Computed values

r2SCAN+rVV10//rev-vdW-DF2 run on reaction chd* → cyclo[CH2CHCHCHCHCH]* + H* on Rh(111) precovered with 1.9 acac per nm², 1.57 nm² cell, acac: acetylacetonate, chd: 1,3-cyclohexadiene (remark: the same calculation in rev-vdW-DF2 missed its lab check on clean surfaces' barriers; the slab's lower magnetic state isn't used; the clean surface's cell may differ in width; the clean surface's value is doubtful) finished: ΔETS relative to the clean surface (gas-phase reference for both) = 0.23 eV
rev-vdW-DF2 run on reaction Ru(CH2CHCH2)2(cod)* + O* → Ru(CH2CHCH2)(cod)* + CH2CHCH2O* on Ru(0001) precovered with 7.5 O per nm², 1.59 nm² cell, cod: 1,5-cyclooctadiene (remark: this method missed its lab check on clean surfaces' barriers; the barrier may be too high, as the path starts above the reactants' lowest state; only an estimate, as no saddle converged; the clean surface's cell may differ in width; the clean surface's value is doubtful) finished: ΔETS relative to the clean surface (gas-phase reference for both) = 0.96 eV
r2SCAN+rVV10//rev-vdW-DF2 run on SiH4* → SiH3* + H* on Mo(110) precovered with 2.7 N(CH3)2/nm², A = 1.12 nm² (remark: the same calculation in rev-vdW-DF2 missed its lab check on clean surfaces' barriers; the clean surface's value is doubtful) finished: ΔETS relative to the clean surface (gas-phase reference for both) = -0.08 eV